Calculated properties

## Mg3Zn5Te8 [Pm]
DFT (PBE) results
remark: doubtful: it includes the strain energy of another functional's geometry
relative energy vs. the Pmm2 ordering with 54% heteroatomic pairs: -3.422 meV per atom